Computed values

| Formula | Symmetry | Functional | Remark | Net magnetic moment [μB/atom] |
|---|---|---|---|---|
| trigonal SrZrTeO$_6$ | #149 | r²SCAN | - | 0.00 |
| trigonal MoRu$_2$H$_3$ | #156 | r²SCAN | - | 0.00 |
| Li4PdO4 | C2/m | r²SCAN | - | 0.00 |
| delafossite LuAgO2 | R-3m | r2SCAN+rVV10 | - | 0.00 |
| chalcopyrite-type NaPN$_2$ | - | GGA-PBE | - | 0.00 |
| tetragonal Sc$_5$FeGe$_2$ | #140 | GGA-PBEsol | the magnetic order is undecided | 0.01 |
| hexagonal cesium calcium iodide (CsCaI$_3$) | #194 | r2SCAN+rVV10 | - | 0.00 |
| monoclinic dibarium ferrite (Ba$_2$Fe$_2$O$_5$) | #4 | r²SCAN | - | 0.00 |
| orthorhombic BiCu$_2$BS$_4$ | #40 | GGA-PBE | - | 0.00 |
| CrV3N4 | P-6m2 | GGA-PBE | - | 0.00 |
| monoclinic rubidium germanium chloride (RbGeCl$_3$) | #11 | r2SCAN+rVV10 | - | 0.00 |
| hexagonal Ni$_2$PdSe$_3$ | #193 | r²SCAN | - | 0.00 |
| tetragonal K$_2$HgSnS$_4$ | #121 | HSEsol | - | 0.00 |
| tetragonal LuSF | #129 | r²SCAN | - | 0.00 |
| hexagonal YNi$_2$Ge | #194 | r²SCAN | - | 0.00 |
| rhombohedral KCd$_3$InO$_5$ | #160 | r²SCAN | - | 0.00 |
| MnFe3SbAs | P4mm | r²SCAN | - | 0.00 |
| Mn3O4(OH)2 | Cm | r2SCAN+U | - | 1.00 |
| hexagonal TiTaBe$_2$B$_2$ | #194 | r²SCAN | - | 0.00 |
| monoclinic Ni$_3$Se$_4$O$_{10}$Cl$_2$ | #12 | r²SCAN | - | 0.11 |
| Li2MnS2 | Ibam | GGA-PBE | - | 0.00 |
| trigonal NaMnOF | #156 | r2SCAN+U | - | 0.00 |
| monoclinic K$_3$Sr$_2$Y$_3$Se$_8$ | #6 | r2SCAN+rVV10 | - | 0.00 |
| tetragonal Cs$_3$RbAl$_4$Cl$_{16}$ | #81 | r²SCAN | - | 0.00 |
| hexagonal GdRh$_3$Si$_2$ | #191 | GGA-PBE | - | 1.17 |
| hexagonal KLiCrO$_4$ | #173 | GGA-PBE | - | 0.00 |
| monoclinic LuAsO$_3$ | #11 | HSE | - | 0.00 |
| rhombohedral zinc hexafluorosilicate (ZnSiF$_6$) | #148 | GGA-PBE | - | 0.00 |
| monoclinic tetraphosphorus hexasulfide (P$_4$S$_6$) | #11 | r2SCAN+D4 | - | 0.00 |
| triclinic Mn$_5$PdGa$_3$ | #2 | r²SCAN | the magnetic order is undecided | 0.08 |
| cubic KUOsO$_6$ | #216 | r2SCAN+U | - | 0.00 |
| trigonal Cs$_2$NaTlW$_2$O$_8$ | #164 | HSE | - | 0.00 |